Calculated properties

PtCu3Al in R3m, neutral Cu vacancy (next to 3 Al and 9 Cu), 35-atom cell, from the pure elements
functional: r2SCAN+SOC
remark: doubtful: it includes the strain energy of another functional's geometry
formation enthalpy: 1.21 eV

Pt14HfMg in P4/mmm, No. 123, neutral B interstitial defect, 32-atom cell, from the pure elements
functional: r2SCAN+D3(BJ)-ATM
remark: doubtful: it includes the strain energy of another functional's geometry
formation enthalpy: -0.48 eV

(110) MoTaO4 surface in I41md, No. 109, 9.7 Å film
functional: MS0
calculated energy gap: 0.00 eV

Ti2CoIn in C2/m, (110) surface, 9.0 Å film
functional: BEEF-vdW
remark: doubtful: it includes the strain energy of another functional's geometry
surface energy σ: 1.66 J/m²